Computed values

compound, symmetry, functional, remark, energy of mixing from TiTaPt2Al4 and TiTaPt2Cu4 in the Pmm2 structure [meV/atom]
Ti2Ta2Pt4Al3Cu5, Fmm2, PBEsol, doubtful: the cell and its end members may not have kept one structure, -11.87
Ti2Ta2Pt4Al5Cu3, "Fmm2, no. 42", PBEsol, doubtful: the cell and its end members may not have kept one structure, -13.91